| Compound | Symmetry | Functional | Bulk modulus B_0 [GPa] |
|---|---|---|---|
| MoPt₂Ag | P4/mmm | EAM (force field) | 156 |
| Ba2CuSi | R3m | GGA-PBEsol | 13 |
| Sc₂CuAl | Amm2 | GGA-PBEsol | 83 |
| TaNb₅ | C2/m | GGA-PBEsol | 186 |
| Cs2Ni3Se4 | Fmmm | GGA-PBEsol | 21 |
| Si₃CSn₂ | Imm2 | GGA-PBEsol | 85 |
| In6AlP6Sb | R3m | r²SCAN | 65 |
| LiLuTe₂ | R3̄m | GGA-PBEsol | 37 |
| LiYPdPb | F4̄3m | BEEF-vdW | 68 |
| MgNi₂Al | P4/mmm | GGA-PBEsol | 122 |
| Bi₄S₄I₃Cl | P3m1 | HSE06+D3(BJ) | 27 |
| RbPN₂ | I4/mcm | PET-OMat-S+D3(BJ) (machine-learned potential) | 19 |
| CsNaOsO4 | I-4 | MACE-MPA-0 (machine-learned potential) | 17 |
| HfMoV₄ | F4̄3m | GGA-PBEsol | 194 |
| MgScCu₂Ag₂ | Imm2 | HSE | 88 |
| BaSr3Ni4Si4 | I4mm | GGA-PBEsol | 28 |
| MgZn₄S₄Se | Imm2 | PET-OMat-S (machine-learned potential) | 63 |
| TiCoAl | I4mm | HISS | 166 |
| RbCdSb | P6₃/mmc | MACE-MPA-0+D3(BJ) (machine-learned potential) | 25 |
| LiVCoAl | F4̄3m | vdW-DF-cx | 144 |
| InGaAl4N4P2 | Cm | GGA-PBEsol | 128 |
| CaPdRuSi₂ | I4̄m2 | MACE-MPA-0 (machine-learned potential) | 108 |
| AgNaSn₂I₆ | R3 | WC | 23 |
| IrRh2Te3S6 | C2/m | r²SCAN | 97 |